Calculated properties

1. the reaction CH3C(CH3)O* + O* → CH3C(CH2)O* + OH* on Cu(111): optB88-vdW//rev-vdW-DF2 (remark: the same calculation in rev-vdW-DF2 missed its lab check; a lower minimum lies just before the saddle) activation barrier from the separately adsorbed reactants 0.13 eV
2. the reaction AlHCl* → AlCl* + H* on Al-terminated Al3Ti(110): harmonic transition-state theory on rev-vdW-DF2 (remark: this method missed its lab check on barriers) log10 of the forward rate constant in s⁻¹ (200 °C) 10.0, log10 of the forward rate constant in s⁻¹ (300 °C) 10.6, log10 of the forward rate constant in s⁻¹ (400 °C) 11.0, log10 of the backward rate constant in s⁻¹ (300 °C, per site at unit coverages) 10.8
3. polar Pca2₁ HfO2 with cation-site V and anion-site N fractions of 6.25% and 3.12% respectively, zero pressure, single Hf30V2O62N2 SQS realization, lowest switching path found with all atoms free to move independently, 32 f.u.: HSE06 on r2SCAN+rVV10 geometries (remark: the saddle is unconfirmed) calculated band gap (at the transition state) 4.03 eV
4. bare Ru(0001) surface, reaction MoCl5 → MoCl4* + Cl* at a full inhibitor layer of 3-hexyne (bound by hexyne → C6H9* + ½ H2; 3.2 per nm²), in-plane cell area 1.57 nm²: rev-vdW-DF2//r2SCAN+rVV10 (remark: not checked against measurements; a product has no bond to the surface, and might desorb) reaction energy (from the separated reactants to the adsorbed products) -1.40 eV
5. the gas-phase dissociative electron attachment e⁻ + SnH2I → SnHI⁻ + H: CCSD(T)//ωB97X-D3(BJ) (remark: not checked against measurements) thermochemical threshold energy at 0 K 0.00 eV
6. 2×1-reconstructed Si(100) slab with both atoms of every dimer singly H-terminated, reacted CF2 (turned into CHF2 (with H from the slab, on Si)), at a coverage of 0.85/nm²: r2SCAN on r2SCAN+rVV10 geometries (remark: other products may be lower) shift of the vacuum level by the adsorbate (relative to the adsorbate-free surface) 0.14 eV
7. AlN (aluminum nitride) (P6_3mc), basal Shockley partial with an angle of 30° between its Burgers vector and line direction, Burgers vector 1/3⟨1-100⟩, line along ⟨11-20⟩, glide plane (0001), core structure: Al core: glide set, with its core atoms paired along the line; N core: glide set, unreconstructed, dipole array with cores 14 Å apart: HSE06 on r2SCAN geometries (remark: this method missed its lab check; the cell has little or no gap, so it may not be converged) highest filled level above the bulk valence band (over both cores, with a bulk gap of 5.59 eV) 2.00 eV, lowest empty level above the bulk valence band (over both cores, with a bulk gap of 5.59 eV) 2.23 eV
8. bare Pt(111) surface, one impact of a neutral 6.8 eV Xe atom, incident angle 45° (0° = normal), undeflected path 1.53 Å from one Pt and 1.54 Å from a second, both in the topmost layer, sample at 0 K, frame with the highest force on the projectile: r2SCAN molecular dynamics (remark: one trajectory, not a mean) force on the projectile 9.5 eV/Å, distance from the projectile to the nearest Pt atom 2.21 Å, depth of the projectile (below the host's highest atom, negative above it) -1.95 Å, kinetic energy of the projectile 3.87 eV